Calculated properties

Formula; Theory; Remark; Shortest Si-Ni distance (adsorbate Si, surface Ni) [angstrom]; Shortest H-Ni distance (adsorbate H, surface Ni) [angstrom]; Longest Si-H bond length in the adsorbate [angstrom]; max. Si-Si bond length (adsorbate) [angstrom]
Si3H8 adsorbed on Ni/Si-terminated NiSi(010) (axes b < a < c); rev-vdW-DF2; "an adsorbate has partly split; some starts fell apart, so it may be short-lived"; 2.30; 1.62; 1.66; 2.79